amorphous 5:1:6 indium-gallium-zinc oxide, In atom (bonded to 5 O; 3.61 Å from the defect) at an O vacancy (charge 0; the missing O was bonded to 2 In and 1 Ga; nearest metals In at 1.6 Å, Ga at 1.7 Å, In at 2.4 Å, Zn at 3.3 Å and In at 3.6 Å) / r2SCAN meta-GGA (remark: not checked against measurements; a learned potential made the glass; it may ionize in a larger cell; with the core hole its sign may differ) / initial-state In 1s binding-energy shift (relative to its element's mean in the defect-free film) 0.28 eV / initial-state In 1s binding-energy shift (relative to the same atom without the defect) 0.20 eV
amorphous 2:3:1 indium-gallium-zinc oxide, In atom (bonded to 5 O and 1 H; to 6 O without the defect; 2.33 Å from the defect) at an O vacancy holding one H (charge +1; as H on metal; the missing O was bonded to 1 In, 2 Ga and 1 Zn; nearest metals Ga at 2.0 Å, Zn at 2.1 Å, In at 2.3 Å, Ga at 2.4 Å and Ga at 3.4 Å) / r2SCAN meta-GGA (remark: not checked against measurements; a learned potential made the glass; includes a lasting rearrangement of the glass; without the cell's charged background, about 0.2 eV higher per unit of positive charge; with the core hole its sign may differ) / initial-state In 1s binding-energy shift (relative to its element's mean in the defect-free film) -0.01 eV / initial-state In 1s binding-energy shift (relative to the same atom without the defect) 0.23 eV
amorphous In2O3, In atom (bonded to 6 O; 2.74 Å from the defect) at two interstitial H from a split H2 (charge 0; as one H on metal and a hydroxyl; the metals nearest to either H are In at 1.7 Å, In at 2.7 Å, In at 2.8 Å, In at 2.9 Å and In at 3.2 Å) / r2SCAN meta-GGA (remark: not checked against measurements; a learned potential made the glass; includes a lasting rearrangement of the glass; with the core hole its sign may differ) / initial-state In 1s binding-energy shift (relative to its element's mean in the defect-free film) -0.20 eV / initial-state In 1s binding-energy shift (relative to the same atom without the defect) -0.09 eV
amorphous InZnO_x (In/Zn = 2/1), In atom (bonded to 5 O; 3.41 Å from the defect) at interstitial H (charge +1; as a hydroxyl; nearest metals Zn at 2.4 Å, In at 2.6 Å, In at 2.8 Å, In at 2.8 Å and In at 3.4 Å) / r2SCAN meta-GGA (remark: not checked against measurements; a learned potential made the glass; includes a lasting rearrangement of the glass; without the cell's charged background, about 0.2 eV higher per unit of positive charge; with the core hole its sign may differ) / initial-state In 1s binding-energy shift (relative to its element's mean in the defect-free film) -0.39 eV / initial-state In 1s binding-energy shift (relative to the same atom without the defect) -0.12 eV
amorphous 2:1:2 indium-gallium-zinc oxide, In atom (bonded to 4 O; 3.13 Å from the defect) at two interstitial H from a split H2 (charge 0; as one H on metal and a hydroxyl; the metals nearest to either H are Zn at 1.6 Å, In at 2.7 Å, In at 2.8 Å, Zn at 2.8 Å and In at 3.1 Å) / r2SCAN meta-GGA (remark: not checked against measurements; a learned potential made the glass; with the core hole its sign may differ) / initial-state In 1s binding-energy shift (relative to its element's mean in the defect-free film) 0.25 eV / initial-state In 1s binding-energy shift (relative to the same atom without the defect) -0.16 eV
amorphous InGaO_x (In/Ga = 2/1), In atom (with a share of the trapped electrons; neighbours O at 2.18, 2.23, 2.24, 2.29 and 2.47 Å; nearest metal In at 2.87 Å; 3.51 Å from the defect) at interstitial H (charge -1; as a hydroxyl; nearest metals Ga at 2.4 Å, In at 2.5 Å, In at 2.7 Å, In at 2.7 Å and In at 2.8 Å) / r2SCAN meta-GGA (remark: not checked against measurements; a learned potential made the glass; metals trap two of the electrons, and in HSE06 such forms are almost never as stable as charge +1; without the cell's charged background, about 0.2 eV higher per unit of positive charge; with the core hole its sign may differ) / initial-state In 1s binding-energy shift (relative to its element's mean in the defect-free film) 0.34 eV / initial-state In 1s binding-energy shift (relative to the same atom without the defect) 0.43 eV
amorphous 2:1:1 indium-gallium-zinc oxide, In atom (bonded to 6 O; 3.72 Å from the defect) at interstitial H (charge -1; as H on metal; nearest metals In at 1.8 Å, In at 2.7 Å, Zn at 2.8 Å, Zn at 2.9 Å and Zn at 3.5 Å) / r2SCAN meta-GGA (remark: not checked against measurements; a learned potential made the glass; usually not the lowest form at this charge; without the cell's charged background, about 0.2 eV higher per unit of positive charge; with the core hole its sign may differ) / initial-state In 1s binding-energy shift (relative to its element's mean in the defect-free film) -0.16 eV / initial-state In 1s binding-energy shift (relative to the same atom without the defect) 0.01 eV
amorphous InGaO_x (In/Ga = 3/1), In atom (bonded to 6 O; to 5 O without the defect; 3.18 Å from the defect) at interstitial H (charge -1; as H on metal; nearest metals In at 1.9 Å, In at 1.9 Å, In at 2.4 Å, In at 3.1 Å and In at 3.2 Å) / r2SCAN meta-GGA (remark: not checked against measurements; a learned potential made the glass; usually not the lowest form at this charge; without the cell's charged background, about 0.2 eV higher per unit of positive charge; with the core hole its sign may differ) / initial-state In 1s binding-energy shift (relative to its element's mean in the defect-free film) 0.02 eV / initial-state In 1s binding-energy shift (relative to the same atom without the defect) -0.27 eV
amorphous InZnO_x (In/Zn = 1/1), In atom (bonded to 6 O; 3.91 Å from the defect) at an O vacancy with one H 2.3 Å away (charge -1; as H on metal; the missing O was bonded to 1 In and 3 Zn; the metals nearest to the vacant site are In at 1.9 Å, Zn at 2.0 Å, Zn at 2.2 Å, Zn at 2.2 Å and In at 3.0 Å) / r2SCAN meta-GGA (remark: not checked against measurements; a learned potential made the glass; it may ionize in a larger cell; metals trap two of the electrons, and in HSE06 such forms are almost never as stable as charge +1; without the cell's charged background, about 0.2 eV higher per unit of positive charge; with the core hole its sign may differ) / initial-state In 1s binding-energy shift (relative to its element's mean in the defect-free film) -0.21 eV / initial-state In 1s binding-energy shift (relative to the same atom without the defect) -0.05 eV
low-density a-InGaZnO4 (ρ = 5.24 g/cm³), In atom (bonded to 5 O; 3.95 Å from the defect) at an O vacancy holding one H (charge -1; as H on metal; the missing O was bonded to 2 In and 1 Zn; nearest metals In at 1.5 Å, In at 1.8 Å, Zn at 2.1 Å, Ga at 3.3 Å and Zn at 3.5 Å) / r2SCAN meta-GGA (remark: not checked against measurements; a learned potential made the glass; it may ionize in a larger cell; metals trap two of the electrons, and in HSE06 such forms are almost never as stable as charge +1; without the cell's charged background, about 0.2 eV higher per unit of positive charge; with the core hole its sign may differ) / initial-state In 1s binding-energy shift (relative to its element's mean in the defect-free film) 0.03 eV / initial-state In 1s binding-energy shift (relative to the same atom without the defect) 0.06 eV
amorphous 3:1:1 indium-gallium-zinc oxide, In atom (bonded to 6 O; 2.58 Å from the defect) at interstitial H (charge +1; as a hydroxyl; nearest metals In at 2.6 Å, In at 2.6 Å, In at 2.6 Å, Ga at 2.7 Å and In at 2.8 Å) / r2SCAN meta-GGA (remark: not checked against measurements; a learned potential made the glass; includes a lasting rearrangement of the glass; without the cell's charged background, about 0.2 eV higher per unit of positive charge; with the core hole its sign may differ) / initial-state In 1s binding-energy shift (relative to its element's mean in the defect-free film) -0.09 eV / initial-state In 1s binding-energy shift (relative to the same atom without the defect) 0.18 eV
amorphous In-Ga-Zn oxide (In:Ga:Zn = 3:2:1), In atom (bonded to 6 O; 3.46 Å from the defect) at an O vacancy with two H 2.1 and 4.1 Å away (charge +2; as one H on metal and a hydroxyl; the missing O was bonded to 1 In and 2 Ga; the metals nearest to the vacant site are Ga at 2.4 Å, In at 2.5 Å, Ga at 2.6 Å, In at 3.2 Å and In at 3.3 Å) / r2SCAN meta-GGA (remark: not checked against measurements; a learned potential made the glass; without the cell's charged background, about 0.2 eV higher per unit of positive charge; with the core hole its sign may differ) / initial-state In 1s binding-energy shift (relative to its element's mean in the defect-free film) 0.25 eV / initial-state In 1s binding-energy shift (relative to the same atom without the defect) 0.17 eV